Calculated properties

HSE06 at r2SCAN's lattice gives F on N's site next to In on Ga's site in wurtzite GaN (P63mc) (charge +2, Cs symmetry) a mean distance from F to 3 Ga neighbours (for the defect's F, 72-site cell, one k-point) of 2.200 Å.